Task: estimate the DFT (r2SCAN) result for an O atom (bonded to 2 In and 1 Ga; 2.88 Å from the defect) at an O vacancy holding one H (charge -1; as H on metal; the missing O was bonded to 1 In, 1 Ga and 1 Zn; nearest metals Zn at 1.9 Å, Ga at 1.9 Å, In at 2.2 Å, Ga at 3.2 Å and In at 3.7 Å) in non-crystalline In–Ga–Zn oxide with [In]:[Ga]:[Zn] = 3:2:1 (remark: such values missed their lab check; a learned potential made the glass; metals trap two of the electrons, and in HSE06 such forms are almost never as stable as charge +1).
Answer: quadrupole coupling C_Q of ¹⁷O 5.54 MHz and field-gradient asymmetry η 0.51

Task: estimate the r2SCAN on HSE06 geometries result for C_Si–F_C in 4H-carborundum (4H polytype, charge 0, spin 1/2, on the hexagonal site of Si and the quasi-cubic site of C, about Cs symmetry, nucleus: C with 1 C at 1.57 Å and 3 Si at 1.90 to 1.95 Å, 1.57 Å from the atom with the most spin, mean of 2 alike) (remark: in a test radical the isotropic part was over 25% off the all-electron value).
Answer: isotropic ¹³C hyperfine coupling a -16.0 MHz and axial ¹³C hyperfine coupling b (A∥ = a + 2b) 1.61 MHz

Q: What does r2SCAN with HSE06 band edges give for a K_Ce center in ceria (cerium(IV) oxide) (under the most favourable growth conditions for the dopant, Δμ_K = -1.8 eV and Δμ_Ce = -8.97 eV relative to the elemental phases) (remark: not checked against measurements)?
A: The formation energy with Fermi level at valence band top (charge +1) is 3.83 eV, the formation energy with Fermi level at valence band top (charge 0) is 4.97 eV, the formation energy with Fermi level at valence band top (charge -1) is 6.01 eV, the formation energy with Fermi level at valence band top (charge -3) is 8.36 eV and the formation energy with Fermi level in mid gap is 2.92 eV.

Task: estimate the harmonic transition-state theory on rev-vdW-DF2 result for the reaction HBr* → Br* + H* on Si-terminated Mo3Si(110) precovered with 7.4 Br per nm² (1.35 nm² cell) (remark: this method missed its lab check on clean surfaces' barriers; the layer rearranges into a higher form than its reference, and a lower one may exist).
Answer: log10 of the forward rate constant in s⁻¹ (200 °C) 2.1, log10 of the forward rate constant in s⁻¹ (300 °C) 3.9, log10 of the forward rate constant in s⁻¹ (400 °C) 5.2, log10 of the backward rate constant in s⁻¹ (300 °C, per site at unit coverages) 4.2 and log10 of the reaction probability per collision from the gas (300 °C, if the layer doesn't block it) -8.5

Task: estimate the DFT (r2SCAN) result for an O atom (bonded to 4 Zn; 3.72 Å from the defect) at interstitial H (charge +1; as a hydroxyl; nearest metals Zn at 2.4 Å, Ga at 2.5 Å, Zn at 2.6 Å, Zn at 2.6 Å and Zn at 2.8 Å) in amorphous Ga-Zn mixed oxide with a molar Ga-to-Zn ratio of 1:5 (remark: not checked against measurements; a learned potential made the glass; includes a lasting rearrangement of the glass; without the cell's charged background, about 0.2 eV higher per unit of positive charge; with the core hole its sign may differ).
Answer: initial-state O 1s binding-energy shift (relative to its element's mean in the defect-free film) 0.00 eV and initial-state O 1s binding-energy shift (relative to the same atom without the defect) -0.11 eV

Task: estimate the DFT (r2SCAN) result for a Ti_La center in A-lanthanum(III) oxide (charge -1, atom: O with 1 Ti at 1.99 Å and 5 La at 2.67 to 3.13 Å, 2.0 Å from the defect) (remark: the ground state's spin is unsure).
Answer: Bader charge of O (ground state) -1.40 e and change in the Bader charge of O (from the perfect crystal) 0.04 e

Task: estimate the TASK result for interstitial H near the interfaces of the Hf0.5Zr0.5O2/SiO2/Si(001) structure (3.1 Å into the amorphous Hf0.5Zr0.5O2 from interface 2, the first interface of SiO2 with Hf0.5Zr0.5O2, bonded to 1 O at charge +1, bonded to 2 Hf + 1 Zr at charge -1) (remark: one site in one model; one charge is only metastable; the H stays a proton, with its electrons on the stack's own atoms; the same calculation in HSE06 missed its lab check).
Answer: transition level above valence band of Si (0/-1) -0.58 eV

Q: What does r2SCAN molecular dynamics give for the recoil ejection of Br from the surface of (100) silicon substrate, originally bare with buckled dimers in a p(2×2) pattern, that has taken up 5.1 × 10¹⁴ Br atoms cm⁻² (Br knocked outward at 0° to the surface normal, no atom higher, 1 Br-Si bond to the substrate, 1.18 nm² supercell at 0 K) (remark: not checked against measurements)?
A: The outward kinetic energy left to the Br once it has escaped (estimated after a recoil of 4.966 eV) is 0.23 eV and the outward kinetic energy left to the Br once it has escaped (estimated after a recoil of 5.285 eV) is 0.61 eV.